Simulation summary

clean TiN(100), C atom (in C8H10O2Ru; bonded to O and Ru; C-O 1.19 Å, C-Ru 1.80 Å) of the adsorbed product of the step Ru(dmbd)(CO)3 → Ru(dmbd)(CO)2* + CO* (dmbd = 2,3-dimethylbutadiene), coverage 0.86 per nm²
functional: RPBE ΔSCF on r2SCAN+rVV10 geometries
remark: not checked against measurements; the product may have lower forms
C 1s core-level shift (work function of the adsorbate-free surface added) with respect to C bound to O and Ru in gaseous Ru(dmbd)(CO)₃: -3.91 eV

CHNC(ads) → CH(ads) + CN(ads) on Mo(111)
functional: harmonic transition-state theory on optB88-vdW//rev-vdW-DF2
remark: the same calculation in rev-vdW-DF2 missed its lab check on barriers
200 °C forward rate constant, log10(k/s⁻¹): 6.1
300 °C forward rate constant, log10(k/s⁻¹): 7.3
400 °C forward rate constant, log10(k/s⁻¹): 8.2
log10 of the site-normalized backward rate constant in s⁻¹ at unit coverages, 300 °C: -1.6

reaction Hdmap* → dmap* + H* on Ni/Si-terminated NiSi(010) (axes b < a < c), Hdmap: 1-dimethylamino-2-propanol, dmap: 1-dimethylamino-2-propoxide
functional: rev-vdW-DF2
O-H bond length in the transition state (breaking bond): 1.20 Å
ν_imag of the transition state (magnitude, slab frozen): 1074 1/cm
transition-state net Bader charge of the adsorbate: -0.41 e
ΔE_ZPE‡ for the forward reaction: -0.15 eV

aqueous cleavage of the Si-N bond of Si(NH2)2(OH)-NHSiH3 (a cluster model of silicon nitride) by acetic acid, 3 further explicit waters, etchant at 1 mol/L, associative path
functional: ωB97M-V/SMD//B3LYP-D4
remark: this method missed its lab check
ΔE(IM3, adduct) relative to separated reactants: -111.9 kJ/mol
electronic energy of the fourth transition state relative to the separated reactants (Si-O forms): -72.4 kJ/mol
electronic energy of INT4 (adduct) relative to the separated reactants: -101.0 kJ/mol
electronic energy of the fifth transition state relative to the separated reactants (H transfer): -64.2 kJ/mol
electronic energy ΔE of intermediate 5 (adduct) with respect to the free reactants: -73.4 kJ/mol
electronic energy of the sixth transition state relative to the separated reactants (H transfer): -55.0 kJ/mol

Ru (P6₃/mmc, no. 194), in uniaxial strain normal to (10-10), lateral lattice held
functional: RPBE
remark: not checked against measurements; in r2SCAN an instability sets in before the peak
uniaxial-strain ideal strength σ_ideal at the first Cauchy stress maximum: 43.3 GPa
engineering tensile strain at peak stress: 18 %

the gas-phase dissociation Al(OH) → Al + OH
functional: B2GP-PLYP-D3(BJ)//ωB97X-D3(BJ)
remark: not checked against measurements
BDE at 0 K: 5.58 eV

NiAl (Pm3̄m, no. 221), Fe on Al's site at the antiphase boundary on (112), with a shift of 1/2[11-1]
functional: r²SCAN
remark: this method probably overstates the magnetism
net atomic charge of Fe from Bader analysis, site nearest the fault plane: -0.13 e
shortest interatomic distance from Fe at the site adjacent to the fault plane (closest site): 2.428 Å
Bader charge on Fe in the bulk-like region far from the fault: 0.39 e
shortest interatomic distance to Fe at a site far from the fault: 2.473 Å
V_rel (far from the fault): -0.5 Å^3

fivefold-coordinated site on the α-AlF₃ (011̄2) surface, reaction AlI* + F* + HI(g) → AlI2* + HF(g) at a top Al atom (originally bonded to 5 F), 1.92 nm² cell
functional: r2SCAN+rVV10
remark: not checked against measurements; a state may be metastable
reaction energy ΔE for taking up the ligand: 1.25 eV